compound; symmetry; functional; density of states within about 0.4 eV of the Fermi level [states/eV per atom]
LiMg2Ni3H9; P-3m1; DFT-HSE06; 0.107
HfZr2TiN4; C2/m; HISS; 0.305